Computed values

- La3GaSi in P21/m, (100) surface, 13.7 Å film: MS-PBEl (remark: doubtful: it includes the strain energy of another functional's geometry) surface energy per unit area 1.00 J m⁻²
- Ir4Rh in R-3m, (10-11) surface, 7.0 Å thick film: PBEsol surface energy per unit area 3.22 J m⁻²